Computed values

Calculations on CH₃(ad) on a Rh(111) slab preloaded with 1.9 C5H4Et groups per nm² (in-plane cell area 1.57 nm²) with rev-vdW-DF2 yield a net adsorbate charge (Bader partitioning of the electron density) of -0.20 e, a ΔWF on adsorption of 0.03 eV and a highest harmonic vibrational frequency of the adsorbate of 3012 cm⁻¹.
Calculations on a surface O atom (bonded to 2 H and Al; donating 2 H bonds to O; level with the adsorbate-free surface's top heavy atom) beside reacted H2S (split into SH (on Al) and H (on O)) on hydroxylated α-Al2O3(1-102), with 4.1 terminal OH and 4.1 bridging OH per nm² (coverage 0.82 per nm²) with PBEsol ΔSCF on r2SCAN+rVV10 geometries (remark: its lab check passed, but had no case like this; other products may be lower) yield an O 1s binding energy (referenced to the vacuum level of the adsorbate-free surface, calibrated to one measured line) of 537.92 eV and a binding energy offset of the oxygen 1s photoemission peak from the substrate's own peak of 2.05 eV.
With HISS, we obtain for the H interstitial near the amorphous Al₂O₃/monolayer MoS₂ interface (0.4 Å into the amorphous Al2O3 from interface 1, bonded to 1 O at charge +1, bonded to 1 S at charge -1, Fermi level at the VBM of monolayer MoS2, against H2 molecules) (remark: one site in one model; not checked against measurements) a defect formation energy in charge state +1 of -2.33 eV and a defect formation energy in charge state -1 of 3.32 eV.
Calculations on a shorted capacitor of polar (Pca21) Hf0.5Zr0.5O2 (001) between O-ended RuO2(100) electrodes (8 cation planes thick, ordered alloy, rutile RuO2 strained to fit the film, abrupt single-domain model, polarization counted from cubic fluorite, with 1/2 N added for each outermost cation at its top interface, polarized toward the top interface, at the interface that the polarization points toward) with r2SCAN+rVV10 (remark: not checked against measurements; the film reconstructed here) yield a vertical distance between the outermost film cations and the electrode's surface plane of 1.66 Å, a buckling Δz of the first electrode plane of 0.46 Å, an electrode Bader charge (half nearest the interface) of -1.69 e/nm², an average Bader charge of the film's outermost N atoms of -0.39 e, an average Bader charge of the film's outermost O atoms of -1.18 e and a Δz_max of the film's N beyond its outermost cations of 1.56 Å.
With rev-vdW-DF2, we obtain for Al(iPr-amd)(C2H5)2 adsorbed on Al-terminated Ni2Al3(10-11) (iPr-amd: N,N'-diisopropylacetamidinate) (remark: some starts fell apart, so it may be short-lived) an adsorption-induced change in zero-point energy of 0 eV, a net adsorbate charge (Bader partitioning of the electron density) of -1.78 e, a ΔΦ upon adsorption (1 adsorbate per 1.93 nm²) of -0.38 eV and a highest harmonic vibrational frequency of the adsorbate of 3027 cm⁻¹.
With HSE06-D3(BJ)//r2SCAN+rVV10, we obtain for the ligand transfer F* + Al(C2H5)3 → C2H5* + AlF(C2H5)2, which hands C2H5 to a top Si atom (originally bonded to 3 O and 1 F) on amorphous SiO₂ surface with an F coverage of 4.1 nm⁻² (surface area of 1.45 nm² per cell) (remark: r2SCAN+rVV10 missed its lab check on barriers; a higher saddle may lie on the way; one patch of a glass that a learned potential made; the surface is metastable, as it has a lower form) an activation energy Ea, referenced to the adsorbed state of 0.96 eV, a ΔETS (relative to the separated reactants) of 0.18 eV and a reverse activation energy from the adsorbed products of 1.38 eV.
With r2SCAN meta-GGA, we obtain for the Bi-Bi pair (Bi_Si–Bi_Si) in silicon (defect charge of 0) (remark: such values missed their lab check; one k-point can split like atoms by about 0.3 eV; the frozen core may make Si's shifts 10 to 20% too large) an initial-state Si 2p core-level shift (CLS) in binding energy vs. pristine bulk, mean over 3 atoms 2.9 Å from the defect centre of 0.13 eV, an initial-state ΔBE(Si 2p) vs. defect-free crystal (single atom at r = 3.7 Å from defect center) of 0.08 eV, an initial-state Si 2p core-level shift (CLS) in binding energy vs. pristine bulk, mean over 2 atoms 3.8 Å from the defect centre of 0.05 eV, an initial-state ΔBE(Si 2p) vs. defect-free crystal (single atom at r = 3.9 Å from defect center) of 0.09 eV, an initial-state Si 2p core-level shift (CLS) in binding energy vs. pristine bulk, mean over 3 atoms 4.2 Å from the defect centre of 0.06 eV and an initial-state Si 2p core-level shift (CLS) in binding energy vs. pristine bulk, mean over 2 atoms 4.4 Å from the defect centre of 0.04 eV.
With r2SCAN+rVV10//rev-vdW-DF2, we obtain for the reaction Ir(C2H4)2(acac)(g) + 13/2 H2(g) → Ir(s) + 2 CO(g) + 7 CH4(g) (acac: acetylacetonate) (remark: this method missed its lab check, putting depositions too far uphill) a reaction energy without zero-point or thermal corrections of -5.49 eV, a reaction free energy at 200 °C with each gas at 1 bar of -6.37 eV, a reaction free energy at 300 °C with each gas at 1 bar of -6.69 eV and a reaction free energy at 400 °C with each gas at 1 bar of -6.99 eV.